First-principles data

With DFT (PBEsol), we obtain for RhPt3Sb8 (space group No. 148) a volume of 22 Å³/atom.
With DFT (PBEsol), we obtain for Bi2WO6 (space group P42/mnm) a calculated largest energy gap near the Fermi level of 1.468 eV and a calculated E_LUMO − E_HOMO of 1.468 eV.
Calculations on Li4Be2SnGe (space group No. 115) with hybrid DFT (HSE06) yield a volume of 13 Å³/atom.
With DFT (r2SCAN), we obtain for a neutral F vacancy in Li2RhO2F (space group P-3m1) (54-atom cell) a net spin magnetic moment per cell of 1 μB and a maximum local spin moment of 0.104 μB.
Calculations on a neutral O vacancy (4-fold site) in BaNiSe2O8 (space group R-3) (36-atom cell, from the pure elements) with SOGGA11 (remark: doubtful: it includes the strain energy of another functional's geometry) yield a defect formation energy of 0.9 eV.
With DFT (PBEsol), we obtain for W2NiIr3Co2 (space group No. 6) an Ir–neighbour distance averaged over the 12 closest atoms of 2.645 Å and a Ni–neighbour distance averaged over the 12 closest atoms of 2.633 Å.
Calculations on Ga3Al2N4P (space group Cm) with DFT (r2SCAN) yield a N(E) within ~0.4 eV of EF of 0.063 states/eV per atom.
With MS2, we obtain for Sn2CGe (space group No. 26) a N(E) within ~0.4 eV of EF of 0.101 states/eV per atom.
Calculations on a (100) slab of Ca4Zn3In (space group No. 139) (film thickness 7.8 Å) with DFT (r2SCAN) yield a work function Φ of 3.3 eV.
With DFT-LDA, we obtain for a Zn atom occupying a Cu lattice site in CuHg2GaTe4 (space group No. 82) (1-in-5 replacement) (remark: doubtful) a substitution energy of -0.2 eV.
With HSEsol+SOC, we obtain for a (110) slab of Heusler TaNi2Al (film thickness 12.6 Å) a calculated bandgap energy of 0.0 eV. Measurements on bulk TaNi2Al (Heusler, Fm-3m) find a band gap of 0 eV (a metal, no gap).
With DFT (r2SCAN), we obtain for a W atom occupying a Pu lattice site in NaCl-type plutonium bismuthide (1-in-16 replacement) (remark: doubtful) a net spin magnetic moment per cell of 78.18 μB.